Computed values

Compound; Case; Theory; Remark; Result
reaction NH2* → NH* + H* on Mo(110) precovered with 7.1 NH per nm²; 1.12 nm² cell; harmonic transition-state theory on r2SCAN+rVV10//rev-vdW-DF2; "the same calculation in rev-vdW-DF2 missed its lab check on clean surfaces' barriers; the layer has a lower arrangement that the search missed; the barrier may be too high, as the path starts above the reactants' lowest state; the layer rearranges into a lower form than its reference; the search may have missed a lower arrangement of the layer"; "log10 of the forward rate coefficient in s⁻¹ at 200 °C 7.4; log10 of the forward rate coefficient in s⁻¹ at 300 °C 8.4; log10 of the forward rate coefficient in s⁻¹ at 400 °C 9.1"
the reaction NH2* + O* → NH* + OH* on Ru(10-11); -; harmonic transition-state theory on r2SCAN+rVV10//rev-vdW-DF2; "the same calculation in rev-vdW-DF2 missed its lab check on barriers; the barrier may be too low, as DFT didn't follow the whole path"; "log10 of the forward rate constant in s⁻¹ at 200 °C, per site at unit coverages 3.9; log10 of the forward rate constant in s⁻¹ at 300 °C, per site at unit coverages 5.4; log10 of the forward rate constant in s⁻¹ at 400 °C, per site at unit coverages 6.5; common logarithm of the rate constant of the back reaction in s⁻¹ per site, at 300 °C and unit coverages 3.7"
the reaction CCHCHCCHCHC* + O* → CCHCHCCHCC* + OH* on Rh(211); -; harmonic transition-state theory on optB88-vdW//rev-vdW-DF2; the same calculation in rev-vdW-DF2 missed its lab check on barriers; "log10 of the forward rate constant in s⁻¹ at 200 °C, per site at unit coverages -1.1; log10 of the forward rate constant in s⁻¹ at 300 °C, per site at unit coverages 1.4; log10 of the forward rate constant in s⁻¹ at 400 °C, per site at unit coverages 3.2; common logarithm of the rate constant of the back reaction in s⁻¹ per site, at 300 °C and unit coverages 6.2"
acac ligand loss from adsorbed Ir(acac)(CO)2 to give Ir(CO)2* and acac* on Ir(111); acac: acetylacetonate; harmonic transition-state theory on RPBE//rev-vdW-DF2; "a much lower path may exist; DFT didn't follow the whole path"; "log10 of the forward rate coefficient in s⁻¹ at 200 °C -2.7; log10 of the forward rate coefficient in s⁻¹ at 300 °C -0.1; log10 of the forward rate coefficient in s⁻¹ at 400 °C 1.8; common logarithm of the rate constant of the back reaction in s⁻¹ per site, at 300 °C and unit coverages 4.0; log10 of the reaction probability per incident gas molecule at 300 °C -10.4"